Computed values

* Li2Ba3CuAs3 (P-6m2, No. 187), gap: HSE06, wavelength: 589, thickness: 500: an independent-particle absorption spectrum (PBE, shifted to HSE06's gap) computed height of the onset of absorption above the band gap 0.09 eV, spread of the onset of absorption between polarisations 0.43 eV, absorption coefficient at 589 nm 12.91 per μm, limiting solar efficiency of a film 500 nm thick 29.8 %
* Rb2Na2ZnP2 (R-3m, No. 166), gap: HSE06, wavelength: 589, thickness: 500: an independent-particle absorption spectrum (r2SCAN, shifted to HSE06's gap) computed height of the onset of absorption above the band gap 0.73 eV, spread of the onset of absorption between polarisations 0.59 eV, absorption coefficient at 589 nm 0.74 per μm, limiting solar efficiency of a film 500 nm thick 14.8 %
* BaCaSn (Pnma, No. 62), gap: own, wavelength: 589, thickness: 500: r2SCAN+rVV10 computed height of the onset of absorption above the band gap 0.05 eV, computed Kane energy of the transition across the least direct gap 1.38 eV, spread of the onset of absorption between polarisations 0.46 eV, absorption coefficient at 589 nm 41.61 per μm, limiting solar efficiency of a film 500 nm thick 13.2 %, refractive index at 589 nm 3.60
* rhombohedral BaTiO3, gap: G0W0, wavelength: 589, thickness: 500: an independent-particle absorption spectrum (r2SCAN+rVV10, shifted to G0W0's gap) computed height of the onset of absorption above the band gap 0.36 eV, refractive index at 589 nm 2.27, birefringence at 589 nm 0.066 [observed: BaTiO3 (P4mm): refractive index = 2.4 (average); BaTiO3 (tetragonal, P4mm): size of the birefringence = 0.055 (single crystal, at 589 nm, 298 K, optically negative, nc < na)]
* Hg2B5O9Cl·H2O (P1, No. 1), gap: HSE06, wavelength: 532, thickness: 500: an independent-particle absorption spectrum (PBEsol, shifted to HSE06's gap) computed height of the onset of absorption above the band gap 0.39 eV, spread of the onset of absorption between polarisations 0.26 eV, absorption coefficient at 532 nm 0.00 per μm, limiting solar efficiency of a film 500 nm thick 0.0 %, refractive index at 532 nm 1.90, birefringence at 532 nm 0.125
* BaThTe4 (P21, No. 4), gap: G0W0, wavelength: 1064, thickness: 500: an independent-particle absorption spectrum (r2SCAN+rVV10, shifted to G0W0's gap) computed height of the onset of absorption above the band gap 0.54 eV, spread of the onset of absorption between polarisations 0.28 eV, absorption coefficient at 1064 nm 38.78 per μm, limiting solar efficiency of a film 500 nm thick 6.7 %, refractive index at 1064 nm 5.36, birefringence at 1064 nm 3.111